Task: estimate the GGA-PBEsol result for trigonal AgAl4Cu2Ir (No. 156).
Answer: near-Fermi-level density of states (DOS, window half-width ≈ 0.2 eV) 0.234 states/eV per atom

Q: What does r2SCANh give for monoclinic Pb2S4SnZn (No. 6) (at 2 GPa)?
A: The calculated Eg^dir is 2.203 eV.

Q: What does r²SCAN give for monoclinic Al2Mg3P4 (No. 15)?
A: The bulk modulus K is 56 GPa.

Task: estimate the r²SCAN result for tetragonal AgAsIn2Se2 (No. 119).
Answer: lattice parameter a 4.274 angstrom, c lattice constant 18.56 angstrom, D_calc 5.588 g/cm^3 and average nearest-neighbour interatomic distance 2.634 angstrom